First-principles data

With LAK, we obtain for Cl_i in a-HfO2/a-SiO2 between (001)-oriented TiN electrodes with an O excess of 1.7 nm⁻² (2.3 Å from the electrode's outer plane at interface 1 (with the amorphous HfO2), 8.6×10¹³ per cm²) (remark: one site in one model; the defect moves or rebonds away from this site; includes a wider rearrangement of the stack; only its sign was checked against measurements) a ΔSBH for electrons (positive = increase in effective work function) of 0.49 eV.